## ligand redistribution Zr(CH3)F3(g) + Al(CH3)3(g) → Zr(CH3)2F2(g) + Al(CH3)2F(g)
CCSD(T)//ωB97X-D3(BJ) results
remark: not checked against measurements
Δ_rH(298 K): 23.4 kJ/mol

## gas-phase protolysis NbCp(CO)4 + N2H4 → Nb(NH2NH)(CO)4 + CpH
ωB97M-V//ωB97X-D3(BJ) results
remark: this method missed its lab check on transition metals' reaction enthalpies
Δ_rH(298 K): 143.3 kJ/mol
Δ_rG(100 °C, 1 bar): 136.0 kJ/mol
Δ_rG(200 °C, 1 bar): 134.0 kJ/mol
Δ_rG(300 °C, 1 bar): 131.9 kJ/mol
Δ_rG(400 °C, 1 bar): 129.8 kJ/mol

## gas-phase abstraction Mo((CH3)3CN)2Cl2 + H → Mo((CH3)3CN)2Cl + HCl
PW6B95-D3(BJ)//ωB97X-D3(BJ) results
remark: the same calculation in ωB97M-V missed its lab check on transition metals' reaction enthalpies
Δ_rH(298 K): -18.6 kJ/mol

## gas-phase formation of SiH3OCH(CH3)2 and HN(CH3)2 from SiH3N(CH3)2 and CH3CH(CH3)OH by protonolysis
PBE0-D3(BJ)//ωB97X-D3(BJ) results
Δ_rH(298 K): -37.4 kJ/mol

## ligand redistribution WO2Cl2(g) + GeH4(g) → WH(O)2Cl(g) + GeH3Cl(g)
ωB97M-V//ωB97X-D3(BJ) results
remark: not checked against measurements
Δ_rH(298 K): 56.9 kJ/mol
Δ_rG(100 °C, 1 bar): 48.0 kJ/mol
Δ_rG(200 °C, 1 bar): 45.5 kJ/mol
Δ_rG(300 °C, 1 bar): 43.0 kJ/mol
Δ_rG(400 °C, 1 bar): 40.6 kJ/mol

## the gas-phase reaction Al(CH3CH(CH3)O)(CH3)2 + Si(OH)2(OSiH3)2 → Al(OSi(OH)(OSiH3)2)(CH3)2 + CH3CH(CH3)OH, second reactant: a molecular model of a geminal silanol; surface modeled: silica
ωB97M-V//ωB97X-D3(BJ) results
remark: not checked against measurements; the pair has a much lower bound form, so the molecule may stay on the site instead; the new group bends back onto the metal, which a surface may not allow
Δ_rH(298 K): -39.2 kJ/mol
Δ_rG(100 °C, 1 bar): -27.2 kJ/mol
Δ_rG(200 °C, 1 bar): -24.4 kJ/mol
Δ_rG(300 °C, 1 bar): -21.6 kJ/mol
Δ_rG(400 °C, 1 bar): -18.8 kJ/mol

## the gas-phase protolysis Sn(OH)Cl3 + H2O → Sn(OH)2Cl2 + HCl
PBE0-D3(BJ)//ωB97X-D3(BJ) results
Δ_rH(298 K): 57.7 kJ/mol

## ligand redistribution HfH2F2(g) + AlH3(g) → HfH3F(g) + AlH2F(g)
PBE0-D3(BJ)//ωB97X-D3(BJ) results
remark: not checked against measurements
Δ_rH(298 K): 57.1 kJ/mol

## the gas-phase ligand exchange B(CH3)3 + GeH4 → BH(CH3)2 + GeH3CH3
ωB97M-V//ωB97X-D3(BJ) results
remark: not checked against measurements
Δ_rH(298 K): 25.5 kJ/mol
Δ_rG(100 °C, 1 bar): 16.8 kJ/mol
Δ_rG(200 °C, 1 bar): 13.9 kJ/mol
Δ_rG(300 °C, 1 bar): 10.9 kJ/mol
Δ_rG(400 °C, 1 bar): 7.8 kJ/mol

## the gas-phase ligand exchange NbHCl4 + SiH4 → NbH2Cl3 + SiH3Cl
PBE0-D3(BJ)//ωB97X-D3(BJ) results
remark: not checked against measurements
Δ_rH(298 K): 46.7 kJ/mol

## protonolysis reaction HfF4 + CH3C(O)OH → Hf(CH3C(O)O)F3 + HF in the gas phase
PW6B95-D3(BJ)//ωB97X-D3(BJ) results
remark: the same calculation in ωB97M-V missed its lab check on transition metals' reaction enthalpies
Δ_rH(298 K): -1.1 kJ/mol

## ligand redistribution Ta(CH3)F4(g) + Al(CH3)3(g) → Ta(CH3)2F3(g) + Al(CH3)2F(g)
r2SCAN-D4//ωB97X-D3(BJ) results
remark: not checked against measurements
Δ_rH(298 K): -17.6 kJ/mol

## homogeneous gas reaction of Co(CH2CHCH2)(CO)2 with N2O yielding CoO(CH2CHCH2)(CO)2 and N2 by transfer of an oxygen atom
PBE0-D3(BJ)//ωB97X-D3(BJ) results
remark: the same calculation in ωB97M-V missed its lab check on transition metals' reaction enthalpies; a species has a lower, rearranged form
Δ_rH(298 K): -29.6 kJ/mol

## gas-phase reaction Mo((CH3)3CN)2(N(CH3)2)2 + SiH3OH → Mo((CH3)3CNH)((CH3)3CN)(N(CH3)2)2(OSiH3), second reactant: a molecular model of a lone silanol, in its smallest model; surface modeled: silica
r2SCAN-D4//ωB97X-D3(BJ) results
remark: not checked against measurements
Δ_rH(298 K): -57.6 kJ/mol

## gas-phase formation of Al(CH3)(NH2)2 and CH4 from Al(CH3)2(NH2) and NH3 by protonolysis
ωB97M-V//ωB97X-D3(BJ) results
Δ_rH(298 K): -89.9 kJ/mol
Δ_rG(100 °C, 1 bar): -88.1 kJ/mol
Δ_rG(200 °C, 1 bar): -88.0 kJ/mol
Δ_rG(300 °C, 1 bar): -87.9 kJ/mol
Δ_rG(400 °C, 1 bar): -87.9 kJ/mol

## the gas-phase protolysis SiHCl2NH2 + NH3 → SiHCl(NH2)2 + HCl
CCSD(T)//ωB97X-D3(BJ) results
Δ_rH(298 K): 23.4 kJ/mol

## gas-phase reaction CH3CH2NH2 → C2H5 + NH2
ωB97M-V//PBE0-D3(BJ) results
remark: not checked against measurements
Δ_rH(298 K): 356.3 kJ/mol

## gas-phase CH3CH2I activation by Ru(CH2CHCH2)2 through oxidative addition to yield Ru(CH2CHCH2)2(C2H5)I
ωB97M-V//ωB97X-D3(BJ) results
remark: this method missed its lab check on transition metals' reaction enthalpies; the path may end in a higher isomer of the product
Δ_rH(298 K): -153.9 kJ/mol
Δ_rG(100 °C, 1 bar): -78.7 kJ/mol
Δ_rG(200 °C, 1 bar): -58.5 kJ/mol
Δ_rG(300 °C, 1 bar): -38.4 kJ/mol
Δ_rG(400 °C, 1 bar): -18.5 kJ/mol

## gas-phase oxygen transfer Rh(Me-amd)(CO)2 + N2O → RhO(Me-amd)(CO)2 + N2, Me-amd: N,N'-dimethylacetamidinate
PBE0-D3(BJ)//ωB97X-D3(BJ) results
remark: the same calculation in ωB97M-V missed its lab check on transition metals' reaction enthalpies; a species has a lower, rearranged form
Δ_rH(298 K): 85.7 kJ/mol

## ligand redistribution TaI5(g) + TiCl4(g) → TaClI4(g) + TiCl3I(g)
PW6B95-D3(BJ)//ωB97X-D3(BJ) results
remark: not checked against measurements
Δ_rH(298 K): -3.2 kJ/mol

## the gas-phase ligand exchange InH2(CH3) + BH3 → InH3 + BH2CH3
PBE0-D3(BJ)//ωB97X-D3(BJ) results
remark: not checked against measurements
Δ_rH(298 K): -39.5 kJ/mol

## gas-phase MoO2F2 + HN(CH3)2 ⟶ MoO2(N(CH3)2)F + HF
CCSD(T)//ωB97X-D3(BJ) results
remark: the same calculation in ωB97M-V missed its lab check on transition metals' reaction enthalpies
Δ_rH(298 K): 3.1 kJ/mol

## gas-phase reaction Hf(N(CH3)2)4 + Si(NH2)4 → Hf(N(CH3)2)3(NH2) + Si(NH2)3(N(CH3)2), second reactant: a molecular model of an amino group; surface modeled: silicon nitride
PBE0-D3(BJ)//ωB97X-D3(BJ) results
remark: not checked against measurements
Δ_rH(298 K): 7.9 kJ/mol

## the gas-phase ligand exchange Ti(CH3)Cl3 + Al(N(CH3)2)3 → Ti(N(CH3)2)Cl3 + Al(N(CH3)2)2(CH3)
PW6B95-D3(BJ)//ωB97X-D3(BJ) results
remark: not checked against measurements
Δ_rH(298 K): -47.0 kJ/mol